First-principles data

With r2SCAN meta-GGA, we obtain for RhPd2In4 (I4/mmm) a calculated bandgap energy of 0.00 eV. With r2SCAN+rVV10 shifted to the HSE06 gap, we obtain for InBr2F (Immm) a RI (long-wavelength limit) of 1.88, an ε_inf of 3.52, a refractive index at a wavelength of 589 nm of 1.92, a static electronic birefringence of 0.263, a birefringence Δn at 589 nm of 0.294 and an Abbe's number of 26. Calculations on Y6Si2TeSe3 (#12) with r2SCAN+rVV10 yield a per-atom electron population of the occupied Y(4d) states of 2.1, an occupied Y 4d band center relative to the Fermi level of -3.19 eV, a per-atom electron population of the occupied Si(3p) states of 3.3, an occupied Si 3p band center relative to the Fermi level of -1.86 eV, a per-atom electron population of the occupied Te(5s) states of 1.6 and an occupied Te 5s band center relative to the Fermi level of -12.68 eV. With r2SCAN+rVV10, we obtain for C12H13NO3S (P21) an atomic volume of 9.8 A^3/atom. Calculations on La2Ni4IrSb3 (#115) with r2SCAN meta-GGA yield a per-atom electron population of the occupied La(5d) states of 2.3, an occupied La 5d band center relative to the Fermi level of -2.71 eV, a per-atom electron population of the occupied La(4f) states of 0.2, an occupied La 4f band center relative to the Fermi level of -1.92 eV, a per-atom electron population of the occupied Ni(3d) states of 8.9 and an occupied Ni 3d band center relative to the Fermi level of -1.96 eV. Calculations on FePt4 (C2) with r2SCAN meta-GGA yield a Drude plasma energy ħΩ_p of 3.91 eV, an rms electron group velocity at E_F of 3.78 ×10⁵ m/s, a ρ_0λ product of 15.2 ×10⁻¹⁶ Ω m², a plasma frequency along the direction where it is lowest of 3.68 eV, a maximum plasma energy ħω_p of 4.04 eV and a ρ × λ (best axis) of 13.9 ×10⁻¹⁶ Ω m². With r2SCAN meta-GGA, we obtain for Rb2Y2NpO6 (#12) an atomic volume of 18.9 A^3/atom. Calculations on MgVSiO5 (#1) with r2SCAN+U yield a rate of change of the band gap with pressure of -35.7 meV/GPa, a calculated bandgap volume deformation potential α_V of 4.12 eV, a calculated a_V (lowest direct gap) of 4.09 eV, a logarithmic derivative of the magnetic moment with respect to volume of 0.31 and an incompressibility K of 116 GPa. Calculations on BaZn2P2 (#164) with r2SCAN meta-GGA yield a d_NN(Zn–P) of 2.48 angstrom and a d_NN(Ba–P) of 3.21 angstrom. Calculations on La3Zn4In7 (C2/m) with r2SCAN meta-GGA yield a d_NN(Zn–In) of 2.63 angstrom and a d_NN(La–Zn) of 3.27 angstrom. Calculations on Ca2SbBr (#15) with HSE06 hybrid DFT yield a calculated bandgap energy of 1.66 eV. With HSE06 hybrid DFT, we obtain for Cu2TcBr6 (#148) a calculated smallest direct gap of 1.70 eV. With r2SCAN meta-GGA, we obtain for ScPtB4 (#55) a reflectance dip wavelength of 580 nm and a reflectivity at the dip of 38 %. With r2SCAN meta-GGA, we obtain for ZrTa3C4 (#221) an atomic volume of 11.5 A^3/atom. With r2SCAN meta-GGA, we obtain for NbNiPt6 (#69) a heat of formation of -0.37 eV/atom. With r2SCAN meta-GGA, we obtain for NiRh2Sn4 (C2/m) an ε_1 at 633 nm of -0.55 and an imaginary part of the dielectric constant at a wavelength of 633 nm of 19. Calculations on Na2Cd(PO4)F (Pnma) with r2SCAN meta-GGA yield a Bader partial charge averaged over Na sites of 0.89 e, a Bader partial charge averaged over Cd sites of 1.41 e, a Bader partial charge averaged over P sites of 3.86 e, a Bader partial charge averaged over O sites of -1.56 e and a Bader partial charge averaged over F sites of -0.83 e. Calculations on BaMn2Ge2 (I4/mmm) with r2SCAN meta-GGA yield a CIELAB lightness of 74, a colour parameter a* of 0.00, a CIELAB yellow-blue coordinate b* of 4 and a CIELAB chroma of 4. Calculations on EuVO3Cl (#14) with r2SCAN meta-GGA yield an atomic volume of 14.9 A^3/atom. Calculations on Ti2NiZn (#99) with r2SCAN meta-GGA yield a calculated bandgap energy of 0.00 eV. Calculations on Na6OTe2 (P-3m1) with r2SCAN meta-GGA yield an energy above the convex hull of 22 meV atom⁻¹, a cohesive energy (E_coh) of 2.72 eV/atom, a density ρ of 3.25 g/cm³ and a formation energy E_f calculated with spin–orbit coupling (SOC) of -1.178 eV/atom. Calculations on EuScAs (#139) with r2SCAN meta-GGA yield a per-atom electron population of the occupied Eu(5d) states of 1.7, a per-atom electron population of the occupied Eu(4f) states of 6.8, an occupied Eu 4f band center relative to the Fermi level of -0.43 eV, a per-atom electron population of the occupied Sc(3d) states of 1.8, an occupied Sc 3d band center relative to the Fermi level of -1.68 eV and a per-atom electron population of the occupied As(4s) states of 1.5. Calculations on Pd2PtAl3 (P4/mmm) with r2SCAN meta-GGA yield a Bader volume averaged over Pd sites of 21.6 Å^3, a Bader volume averaged over Pt sites of 24.3 Å^3 and a Bader volume averaged over Al sites of 6.1 Å^3. Calculations on LaSmCr2O8 (#119) with r2SCAN+U yield an effective density of states in the valence band at 300 K of 9.9e+19 per cm³, a splitting between the top valence band and the next same-spin band of 2.27 eV and an E_VBM − E_VBM(opposite spin) of 0.07 eV.